Simulation summary

Sc₂CoIn (space group P4/mmm) / PBEsol / DOS near E_F (about ±0.2 eV) 0.535 states/eV per atom / Fermi velocity averaged over the Fermi surface 3.579 10⁵ m/s / DOS spin polarization near E_F 1.60 % / largest on-site spin moment 0.699 Bohr magnetons
CaAg₄ZnGa₂(10-10) surface (space group R-3m), 3.9 Å thick film / HSE06 / DOS near E_F (about ±0.2 eV) 0.294 states/eV per atom
Ti₂Pd₃(110) surface (space group Cmcm), 13.3 Å thick film / HSE06 / DOS near E_F (about ±0.2 eV) 0.547 states/eV per atom
W₅Mo₄, slab model of the (100) surface, around 9 Å in thickness / PBEsol / DOS near E_F (about ±0.2 eV) 1.051 states/eV per atom
Nb₅Pd₄Au(101) surface (space group P4/mmm), 11.1 Å thick film / r2SCAN / DOS near E_F (about ±0.2 eV) 0.901 states/eV per atom
Ti4RhAg, (110) film, about 8 Å thick, with Cu for the outermost Rh / HISS / DOS near E_F (about ±0.2 eV) 0.403 states/eV per atom / DOS spin polarization near E_F 7.32 % / largest on-site spin moment 1.428 Bohr magnetons
AuAg₄ (space group I4/mmm) / MS0 / DOS near E_F (about ±0.2 eV) 0.242 states/eV per atom
MgAu8Ga2 (space group C2/m), (001) surface, 12.4 Å film / PBEsol / DOS near E_F (about ±0.2 eV) 0.291 states/eV per atom
Fe₆SiGe₂(10-10) surface (space group P-62m), 16.7 Å thick film / HSEsol / DOS near E_F (about ±0.2 eV) 0.358 states/eV per atom / DOS spin polarization near E_F -31.52 % / largest on-site spin moment 3.029 Bohr magnetons
Ti₃GaAl₂, slab model of the (100) surface, t_film ≈ 8 Å, surface ∥ parent {112}_tet, Sn replacing the outermost Al / WC / DOS near E_F (about ±0.2 eV) 0.977 states/eV per atom
Sc2Ni3Si (space group P63/mmc), (10-10) surface, 12.8 Å film / SOGGA / DOS near E_F (about ±0.2 eV) 0.755 states/eV per atom
AuBi₂Sb(10-10) surface (space group R-3m), 11.2 Å thick film / r2SCAN / DOS near E_F (about ±0.2 eV) 0.483 states/eV per atom
TaN (space group P-62m) / r2SCAN / DOS near E_F (about ±0.2 eV) 0.086 states/eV per atom
Nb₂Co(101) surface (space group I4/mcm), 3.8 Å thick film / HSE06 / DOS near E_F (about ±0.2 eV) 0.830 states/eV per atom
ZrNi₂Al₅(100) surface (space group I4/mmm), 4.0 Å thick film / SG4 / DOS near E_F (about ±0.2 eV) 0.841 states/eV per atom
In4SbSe3 (space group I4/mmm), (100) surface, 11.8 Å film / r2SCAN / DOS near E_F (about ±0.2 eV) 0.320 states/eV per atom
Rh₂B(001) surface (space group Pnnm), 9.4 Å thick film / PBEsol / DOS near E_F (about ±0.2 eV) 1.095 states/eV per atom
Y₄N₃(11-20) surface (space group R-3m), 8.6 Å thick film / LDA / DOS near E_F (about ±0.2 eV) 0.723 states/eV per atom
SrLa₄Te₅(100) surface (space group I4/mmm), 6.8 Å thick film / r2SCAN / DOS near E_F (about ±0.2 eV) 0.526 states/eV per atom
TiMoVO6 (space group P42nm), (100) surface, 7.0 Å film / PBEsol / DOS near E_F (about ±0.2 eV) 0.401 states/eV per atom / DOS spin polarization near E_F 29.88 % / largest on-site spin moment 0.915 Bohr magnetons
BaSc2As2 (space group I4/mmm), (101) surface, 4.2 Å film / PBEsol / DOS near E_F (about ±0.2 eV) 1.556 states/eV per atom
SrRh₂As₂(001) surface (space group P2₁/c), 8.4 Å thick film / HSE06 / DOS near E_F (about ±0.2 eV) 0.183 states/eV per atom
Y₈FeGa₂(110) surface (space group C2/m), 14.3 Å thick film / PBEsol / DOS near E_F (about ±0.2 eV) 1.090 states/eV per atom
Y5IrZn4 (space group P4/mmm), (110) surface, 4.9 Å film / r2SCAN+SOC / DOS near E_F (about ±0.2 eV) 0.987 states/eV per atom
IrRhZnGa(110) surface (space group F-43m), 6.3 Å thick film / HSE12 / DOS near E_F (about ±0.2 eV) 0.309 states/eV per atom
Cu3Sn, (001) film, about 10 Å thick / PBEsol / DOS near E_F (about ±0.2 eV) 0.383 states/eV per atom
YPtAg (space group Cmcm), (010) surface, 4.8 Å film / rev-vdW-DF2 / DOS near E_F (about ±0.2 eV) 0.467 states/eV per atom
CuGePSe(11-20) surface (space group R3m), 13.4 Å thick film / r2SCAN+SOC / DOS near E_F (about ±0.2 eV) 0.127 states/eV per atom
Ir3Ni (space group Pmmm) / LDA / DOS near E_F (about ±0.2 eV) 1.159 states/eV per atom / Fermi velocity averaged over the Fermi surface 3.397 10⁵ m/s
Cr₅Al (space group P4/mmm) / PBEsol (remark: doubtful) / DOS near E_F (about ±0.2 eV) 0.530 states/eV per atom / DOS spin polarization near E_F -11.64 % / largest on-site spin moment 1.416 Bohr magnetons
BaPt2InSn (space group P21/m), (010) surface, 7.0 Å film / PBEsol / DOS near E_F (about ±0.2 eV) 0.558 states/eV per atom
La₂ScGe₂, slab model of the (100) surface, ca. 8 Å thick, in the ordered crystal's own setting, outermost La sites occupied by Ce / PBEsol / DOS near E_F (about ±0.2 eV) 2.464 states/eV per atom / DOS spin polarization near E_F 71.93 % / largest on-site spin moment 0.985 Bohr magnetons